Simulation summary

Task: estimate the RPBE//r2SCAN+rVV10 result for the reaction O-H* + HfCl4 → O-HfCl3* + HCl (first ligand exchange) on dried amorphous SiO2, with strained, exposed Si and 1.4 free OH per nm² (1.45 nm² surface cell) (remark: r2SCAN+rVV10 missed its lab check on barriers; a higher saddle may lie on the way; a lower path may exist; one patch of a glass that a learned potential made).
Answer: activation energy from the adsorbed state 0.66 eV, transition-state energy relative to the separated reactants 0.81 eV, reverse activation barrier measured from the adsorbed final state 0.50 eV and overall reaction barrier, maximum energy rise from any state to a subsequent state, including product desorption 0.81 eV